Simulation summary

L21 CrFe2Al was studied in PBE (remark: doubtful: the cell isn't fully relaxed), where its cell volume per atom equals 11.3 A^3/atom.

TlSe-type In0.5Ga0.5Se ((100) biaxial strain, ε = -4.5%) was studied in LDA, where its cell volume per atom equals 22.6 A^3/atom.